* (Ca, Ta) co-doped rutile TiO₂ with 1 Ca and 2 Ta on Ti sites in 8 formula units, lowest arrangement found, stress-free, space group Cm, the ideal rutile cell's axes a ≤ b: r²SCAN+rVV10 (remark: not checked against measurements; the cell is polar, so this may be a frozen ferroelectric's response; undoped rutile TiO2 comes out much too soft; includes local shifts around the defects) ionic polarization P_ion (nominal charges) 11.8 μC/cm²
* monoclinic Ga₂O₃, Si incorporated on the Ga sublattice complexed with a native O interstitial, charge 0, spin 1/2, on the Ga site with 4 O at a mean 1.84 Å, about C1 symmetry, nucleus: O with 3 Ga at 1.84 to 1.93 Å, 2.18 Å from the atom with the most spin: r²SCAN on HSE06 geometries (remark: this charge is never the stable one) nuclear quadrupole coupling constant of ¹⁷O 4.47 MHz, net spin within the atom's Voronoi cell 0.123 electrons